First-principles data

| Formula | Symmetry | Case | Functional | Remark | Result |
|---|---|---|---|---|---|
| adsorbed SiCl layer on the Si-terminated (210) surface of HfSi (lattice constants b < c < a) | - | 1.07 nm² surface supercell | optB88-vdW//rev-vdW-DF2 | not checked against measurements; at best metastable in rev-vdW-DF2 | mean energy of formation per adspecies at a surface density of 1.9 nm⁻², relative to SiH4(g), HCl(g) and H2(g) -1.50 eV; mean energy of formation per adspecies at a surface density of 2.8 nm⁻², relative to SiH4(g), HCl(g) and H2(g) -1.45 eV |
| hexafluorobutadiene adsorbed on fluorinated wurtzite ZnO(10-10), with 11.9 F per nm² | - | molecularly adsorbed at 0.75 per nm² | RPBE-D3//r2SCAN+rVV10 | not checked against measurements; the surface is metastable, as it has a lower form; a bond of the surface opens | electronic adsorption energy ΔE_ads, exothermic negative 0.09 eV |
| W(cyclo[CCHCHCHCHCH])(C6H6) adsorbed on Si-terminated tetragonal WSi2(112) | - | - | r2SCAN+rVV10//rev-vdW-DF2 | the same calculation in rev-vdW-DF2 missed its lab check | formation energy relative to W(s), CH4(g) and H2(g) 14.05 eV |
| gas-phase reaction Rh(iPr-amd)(chd) → Rh(chd) + iPr-amd | - | chd: 1,3-cyclohexadiene, iPr-amd: N,N'-diisopropylacetamidinato | a collision-limit estimate on ωB97M(2)//PBE0-D3(BJ) | not checked against measurements; far from the other functionals; a structure keeps a stray imaginary mode | upper bound on log10(k∞/s⁻¹) at 200 °C -28.3; upper bound on log10(k∞/s⁻¹) at 300 °C -19.6; upper bound on log10(k∞/s⁻¹) at 400 °C -13.5 |
| the gas-phase ion-pair formation e⁻ + PH2(NH2) → PH(NH2)⁺ + H⁻ + e⁻ | - | - | PBE0-D3(BJ)//ωB97X-D3(BJ) | not checked against measurements | thermochemical reaction threshold ΔE(0 K) 9.97 eV |
| free-standing Hf0.5Zr0.5O2 slab (parent phase: monoclinic P21/c, orientation: (111), cation layers: 5) | - | alternating Hf/Zr layers, coverage of 4 H2O per 49 Å² surface cell on each side | one-shot HSE06 on r2SCAN+rVV10 orbitals and geometries | not checked against measurements | energy with respect to the bulk monoclinic (P21/c) phase and isolated H2O at 0 K -20.7 meV per cation |
| monolayer WSe2 sandwiched between two MoSe2 monolayers in AbA BcB CbC registry (lettered from the bottom) | - | sites labeled bottom to top, uppercase for anions and lowercase for cations, strained to the same lattice parameter | HSE06 on r2SCAN+rVV10 geometries | not checked against measurements | valence band maximum at the Γ point with respect to the top-surface vacuum level -5.386 eV; fraction of the VBM state localized on layer 1 from the bottom 16 %; fraction of the VBM state localized on layer 2 from the bottom 66 %; fraction of the VBM state localized on layer 3 from the bottom 18 %; K-point conduction-band minimum (CBM) measured from the upper-surface vacuum level -3.854 eV; proportion of the conduction-band-edge state localised in layer 1 from the bottom 100 % |
| amorphous In2O3 | - | In atom (with a share of the trapped electrons; neighbours O at 2.07, 2.08 and 2.16 Å; nearest metal In at 3.05 Å; 1.76 Å from the defect) at an O vacancy (charge 0; the missing O was bonded to 4 In; nearest metals In at 1.8 Å, In at 2.2 Å, In at 2.9 Å, In at 3.0 Å and In at 3.1 Å) | LAK on r2SCAN geometries | such values missed their lab check, which had only other elements; a learned potential made the glass; it may ionize in a larger cell; includes a lasting rearrangement of the glass | nuclear quadrupole interaction constant C_Q(¹¹⁵In) 220 MHz; EFG asymmetry parameter η 0.12 |
| amorphous In-Ga-Zn oxide (In:Ga:Zn = 2:1:1) | - | Ga atom (bonded to 4 O; 3.65 Å from the defect) at interstitial H (charge -1; as a hydroxyl; nearest metals In at 2.8 Å, In at 2.8 Å, In at 2.9 Å, In at 3.0 Å and In at 3.1 Å) | DFT-r2SCAN | not checked against measurements; a learned potential made the glass; it may ionize in a larger cell; metals trap two of the electrons, and in HSE06 such forms are almost never as stable as charge +1; includes a lasting rearrangement of the glass; without the cell's charged background, about 0.2 eV higher per unit of positive charge; with the core hole its sign may differ | initial-state Ga 1s core-level binding energy shift relative to the Ga average in the defect-free film -0.20 eV; Ga 1s binding energy shift without final-state effects, relative to the same atom in the absence of the defect -0.11 eV |
| TaN (30-31) twin boundary (WC type) | - | - | LAK + Landauer transport | the same calculation in r2SCAN missed its lab check on pure metals' clean boundaries; sensitive to the cell, as the crystal has few channels | RA product 91.4 fΩ m²; ⟨R⟩, average electron reflection probability 72.1 %; area-normalized Landauer conductance 0.007883 ×10¹⁵ S/m² |
| Pca21-phase HfO2 doped with 12.5% Gd and 6.25% Ti (cation-site basis) and containing 3.12% compensating O vacancies (O-site basis) | - | stress-free, one SQS (Hf26Gd4Ti2O62), homogeneous switching, polar layers become spacers and spacers become polar | r2SCAN+rVV10 | this method missed its lab check; the polar phase is strongly distorted; real films switch at far lower fields | intrinsic coercive field from max. dE/dP along the path, forward switching 15.1 MV/cm; homogeneous-switching coercive field from the path's steepest slope, backward 3.8 MV/cm |
| bare Cu(111) | - | one impact of a neutral 25 eV Ar atom, incident along the normal, on a line that passes 0.71 Å from Cu at the top and 1.90 Å from Cu at the top, slab at 0 K, at the moment of the greatest force on the projectile | r2SCAN molecular dynamics | one trajectory, not a mean | F_projectile 51.7 eV/Å; r_NN(projectile–Cu) 1.45 angstrom; signed depth of the projectile from the uppermost host atom (positive downward) -1.10 angstrom; E_kin,proj 7.57 eV |
| polar orthorhombic (Pca21) HfO2 with La on 6.25% of the cation sites, Ce on 3.12% of the cation sites and compensating vacancies on 1.56% of the O sites | - | stress-free, one quasi-random Hf29La2CeO63 cell, uniform polarization reversal with the polar and spacer layers swapping roles | HSE06 on r2SCAN+rVV10 geometries | not checked against measurements; may be too low, as this method's own top may lie elsewhere; another path to the same state is lower | energy barrier for polarization reversal 43.5 meV per formula unit |
| monoclinic As2Se3 | P21/c | interstitial Mo, in the growth that favours it most, with chemical potentials relative to the elements of -1.8 eV for Mo | r2SCAN+rVV10 with HSE06 band edges | a lower state may be missing; an unsure finite-size correction; not checked against measurements | defect formation energy at the valence band maximum (q = +4) 1.27 eV |
| wurtzite GaN | P63mc | Hf on Ga's site, charge +1 | r2SCAN + T-matrix | not checked against measurements; the defect's scattering is probably a little low; a weak resonance can come from the cell's size | resonance frequency for phonon scattering 2.9 THz |
| amorphous In-Ga oxide (In:Ga = 1:5) | - | O atom (bonded to 3 Ga; 3.54 Å from the defect) at interstitial H (charge +1; as a hydroxyl; nearest metals Ga at 2.3 Å, Ga at 2.6 Å, Ga at 2.6 Å, Ga at 2.7 Å and Ga at 2.9 Å) | DFT-r2SCAN | such values missed their lab check; a learned potential made the glass | C_Q (e²qQ/h) of ¹⁷O 5.44 MHz; EFG asymmetry parameter η 0.30 |